[DD-RSH-CAM] HfZrO4 (P21), Ce replacing Hf, ordered alloy (remark: not checked against measurements): emission FWHM at 300 K for hole capture in charge state -1 = 0.73 eV